CoMnS3 (space group P21/m), (010) surface, 11.4 Å film by DFT (PBEsol) (remark: doubtful) → DOS within ~0.2 eV of E_F 0.617 states/eV per atom, spin polarisation in the vicinity of the Fermi level -17.09 %, largest on-site spin moment 2.340 μB
Ag2ThNa2Se4 (space group C2/m) by DFT (PBEsol) → calculated largest gap near E_F 0.966 eV, calculated E_LUMO − E_HOMO 0.966 eV
GaMg2Ca3 (space group C2/m), Cd_Ga, 1 out of 6 by DFT-LDA (remark: doubtful: it includes the strain energy of another functional's geometry) → ΔE_sub 0.33 eV
wurtzite magnesium selenide, Se_i⁰, supercell of 36 atoms by TPSS → calculated largest gap near E_F 2.272 eV, calculated E_LUMO − E_HOMO 2.272 eV [lab value: undoped MgSe (zinc blende, F-43m): band gap = 4.05 eV (300 K)]
Ga4Al3As7 (space group C2) by DFT (PBEsol) → calculated largest gap near E_F 1.057 eV, calculated E_LUMO − E_HOMO 1.057 eV
Pt2SSe2Te (space group P21), P_Se (next to 2 Pt and 1 Te), 12.5% P doping by DFT-LDA (remark: doubtful) → net magnetic moment of the simulation cell (spin only) 0.000 μB, largest on-site spin moment 0.000 μB
Pd4LaGe2 (space group P42/mnm) by HISS → DOS within ~0.4 eV of E_F 0.401 states/eV per atom
LiLuTe2 (space group P-3m1), neutral Li vacancy, 36-atom cell, from the pure elements by DFT (PBEsol) → energy of formation 2.01 eV